{"compound": "ZrMoAl6", "space_group": "P4/mmm", "system": "Hf substituting for Zr, 1 in 4", "method": "r2SCAN-L", "density of states within about 0.4 eV of the Fermi energy [states/eV per atom]": 0.366}
{"compound": "Zr3Ti2Pt3", "space_group": "P63/mcm", "method": "r2SCAN", "density of states within about 0.4 eV of the Fermi energy [states/eV per atom]": 0.888}
{"compound": "Mg3YNi8", "space_group": "R3m", "method": "PBEsol", "density of states within about 0.4 eV of the Fermi energy [states/eV per atom]": 0.913}
{"compound": "HfTa4Nb2C7", "space_group": "C2/m", "system": "neutral Ta vacancy (site 2 of 2), 28-atom cell", "method": "r2SCAN", "density of states within about 0.4 eV of the Fermi energy [states/eV per atom]": 0.248}
{"compound": "LaCu6Si2", "space_group": "P4/mmm", "system": "Sb replacing Si, 12.5% Sb", "method": "PBEsol", "density of states within about 0.4 eV of the Fermi energy [states/eV per atom]": 0.367}
{"compound": "Ti4NbC4", "space_group": "I4/m", "system": "B replacing C, 1 in 16", "method": "HISS", "density of states within about 0.4 eV of the Fermi energy [states/eV per atom]": 0.279}
{"compound": "CaLaPt4", "space_group": "F-43m", "system": "Pd replacing Pt, 1 in 16", "method": "r2SCAN", "density of states within about 0.4 eV of the Fermi energy [states/eV per atom]": 0.561}
{"compound": "Hf4RhZn", "space_group": "P4/mmm", "system": "Nb replacing Hf (13-fold site), 1 in 16", "method": "OFR2", "density of states within about 0.4 eV of the Fermi energy [states/eV per atom]": 0.647}
{"compound": "WB (tungsten monoboride)", "space_group": "C2/c", "system": "Cl replacing B, 1 in 14", "method": "SOGGA11", "density of states within about 0.4 eV of the Fermi energy [states/eV per atom]": 0.375}
{"compound": "MoAl4", "space_group": "Cm", "system": "Bi substituting for Al (site 1 of 7), 4.17% Bi", "method": "PBEsol", "density of states within about 0.4 eV of the Fermi energy [states/eV per atom]": 0.222}
{"compound": "HfRhAs", "space_group": "Pnma", "method": "LDA", "density of states within about 0.4 eV of the Fermi energy [states/eV per atom]": 0.270}
{"compound": "SnSi4C", "space_group": "Cm", "system": "neutral C vacancy (next to 4 Si), 36-atom cell", "method": "r2SCAN", "density of states within about 0.4 eV of the Fermi energy [states/eV per atom]": 0.178}
{"compound": "WPd12In3", "space_group": "P4/mmm", "system": "neutral Pd vacancy (site 5 of 5), 32-atom cell", "method": "PBEsol", "density of states within about 0.4 eV of the Fermi energy [states/eV per atom]": 0.512}
{"compound": "ZrMnCu4", "space_group": "F-43m", "method": "HSE06", "density of states within about 0.4 eV of the Fermi energy [states/eV per atom]": 0.435, "spin polarization around the Fermi energy [%]": -23.22, "largest single-site spin moment (m_max) [μ_B]": 4.432}
{"compound": "CaCu2As2", "space_group": "Cmme", "system": "Co replacing Cu (5-fold site), 1 in 12", "method": "PBEsol", "density of states within about 0.4 eV of the Fermi energy [states/eV per atom]": 0.319}
{"compound": "Zr5Ga3O", "space_group": "P63/mcm", "method": "LDA", "density of states within about 0.4 eV of the Fermi energy [states/eV per atom]": 0.631}
{"compound": "La8RuIrPt2", "space_group": "P2/m", "system": "neutral Ru interstitial, 24-atom cell", "method": "HSE03", "density of states within about 0.4 eV of the Fermi energy [states/eV per atom]": 0.751}
{"compound": "SnZnCrSe4", "space_group": "Imma", "system": "In replacing Sn, 1 in 4", "method": "r2SCAN", "density of states within about 0.4 eV of the Fermi energy [states/eV per atom]": 0.281, "spin polarization around the Fermi energy [%]": 35.91, "total spin moment per cell [μ_B]": 11.75, "largest single-site spin moment (m_max) [μ_B]": 3.161}
{"compound": "LaPdSi2", "space_group": "Cmcm", "method": "PBEsol", "density of states within about 0.4 eV of the Fermi energy [states/eV per atom]": 0.397}
{"compound": "Ti11Sb5", "space_group": "C2", "method": "HSE06", "density of states within about 0.4 eV of the Fermi energy [states/eV per atom]": 0.642}
{"compound": "NiGa2Al", "space_group": "P21/m", "system": "neutral Al vacancy, 24-atom cell", "method": "PBEsol", "density of states within about 0.4 eV of the Fermi energy [states/eV per atom]": 0.324}
{"compound": "MgLa2Zn4Si3", "space_group": "P-4m2", "method": "PBEsol", "density of states within about 0.4 eV of the Fermi energy [states/eV per atom]": 0.341, "Hill-averaged shear modulus GH [GPa]": 51.64, "Hill Young's modulus EH [GPa]": 128.5, "stiffness matrix element C11 [GPa]": 142.4, "stiffness matrix element C12 [GPa]": 45.05, "stiffness matrix element C13 [GPa]": 61.67}
{"compound": "Nb2RhS6", "system": "neutral S vacancy (site 1 of 3) in a sheet, 45-atom cell", "method": "PBEsol", "density of states within about 0.4 eV of the Fermi energy [states/eV per atom]": 0.351}
{"compound": "ZrTi2N4", "space_group": "Cmcm", "system": "Sb substituting for Ti, 25% Sb", "method": "r2SCAN", "density of states within about 0.4 eV of the Fermi energy [states/eV per atom]": 0.130}